DFT results

formula & symmetry & system & observed & theory & calculated least direct gap [eV] \\
\hline
CsCl-type CsBr & Pm-3m & on the r2SCAN+rVV10 structure & band gap 7.3 eV & G0W0 from r2SCAN & 7.39 \\